DFT results

When the (11-20) surface of CsZnAs (P-6m2) (4.2 Å film) is calculated with PET-OMat-S (machine-learned potential), the surface energy σ is 0.21 J m⁻².